Computed values

alpha-WB (I41/amd)
functional: r2SCAN
lattice constant a: 3.132 Å
lattice constant c: 16.91 Å
density ρ: 15.59 g/cm^3
average nearest-neighbor distance ⟨d_NN⟩: 2.104 Å
expt.: a = 3.115, c = 16.92 Å (α-MoB type, tetragonal), density = 15.74 g/cm³ (δ, tetragonal, theoretical density)

Co4NbTi5 (No. 123), at 6 GPa
functional: r2SCAN
lattice constant a: 2.951 Å
lattice constant c: 15.71 Å
density ρ: 6.893 g/cm^3
average nearest-neighbor distance ⟨d_NN⟩: 2.585 Å
shortest center-to-vertex distance in the Nb coordination polyhedron: 2.849 Å
longest Nb bond length in the first coordination shell: 2.951 Å